Simulation summary

r²SCAN+SOC run on RuCuAl₂ in P4/mmm, #123 finished: theoretical band-gap energy = 0.00 eV
r2SCAN meta-GGA run on copper in Fm-3m, #225, +2.25% biaxial strain in the (001) plane finished: ab-plane electron-phonon resistivity at 300 K = 1.752 μΩ-cm, phonon-limited resistivity along the c axis at 300 K = 1.782 μΩ-cm, electron-phonon coupling constant λ = 0.129, conduction-electron mean free path at 300 K = 38.81 nm [lab value: unstrained Cu (Fm-3m): resistivity = 1.67 μΩ cm (293 K, bulk), electron–phonon coupling constant = 0.08 (femtosecond pump-probe reflectivity); unstrained Cu (fcc, Fm-3m): resistivity = 1.72 μΩ cm (293 K)]
r²SCAN+D4 run on ZnSiN2 in R3m, -1.5% biaxial strain in the (0001) plane finished: volume = 10.1 Å^3/atom
r2SCAN meta-GGA run on WAlC₂ in P3m1, #156 finished: formation energy from the elements = 0.21 eV/atom
DFT (PBEsol) run on SrGaSiH in P3m1, #156, +3.6% biaxial strain in the (0001) plane finished: Voigt–Reuss–Hill shear modulus = 39.99 GPa, Hill-averaged Young's modulus = 91.41 GPa, elastic stiffness coefficient c11 = 119.5 GPa, elastic stiffness coefficient c12 = 18.49 GPa, elastic stiffness coefficient c13 = 19.22 GPa, elastic stiffness coefficient c33 = 55.02 GPa
PET-OMAD-S (machine-learned potential) run on Ag₂BrCl in P4/mmm, #123 finished: volume = 21.6 Å^3/atom
r2SCAN meta-GGA run on wurtzite SiGe, -1.6% biaxial strain in the (0001) plane finished: εzz (z normal to the (0001) plane) = 0.448 %
MEAM (force field) run on omega-phase titanium, at 3 GPa finished: minimum optical phonon frequency ω_min at the Γ point (imaginary modes negative) = 70.52 cm-1
PBE+D3(BJ) run on CsCl-type LiAg in Pm-3m, #221 finished: density of states N(E) averaged over approximately EF ± 0.2 eV = 0.295 states/eV per atom, average electron speed at the Fermi level = 9.022 10⁵ m/s, isotropically averaged Drude plasma energy = 7.832 eV, ρ0λ averaged over transport directions = 9.048 10⁻¹⁶ Ω m²
PET-OMAD-S (machine-learned potential) run on wurtzite MgSe in P63mc finished: Tr(κL)/3 at 300 K = 12.13 W/mK, 300 K lattice thermal conductivity (LTC) transverse to the c axis = 11.71 W/mK, lattice thermal conductivity κL along c at 300 K = 12.98 W/mK, average lattice thermal conductivity of the isotopically pure crystal at 300 K = 12.75 W/mK
DFT (PBEsol) run on rock-salt strontium sulfide finished: formation energy from the elements = -2.20 eV/atom [lab value: formation enthalpy = -2.448 eV/atom (298 K)]
r2SCAN meta-GGA run on Li4I3Br in Pm-3m finished: harmonic mean of the directional hole effective masses = 0.847 m0